First-principles data

At the DFT (r2SCAN) level, orthorhombic Y4IrSi3 (Pmm2) shows an incompressibility of 95 GPa. According to DFT (r2SCAN), monoclinic Cr5Te4Se4 (C2/m) has a maximum local moment m_max of 3.20 Bohr magnetons, a saturation magnetization of 0.56 T, a magnitude of the spin polarization at the Fermi level of 57 % and an E(lowest non-FM order) − E(FM) of 19 meV per magnetic atom.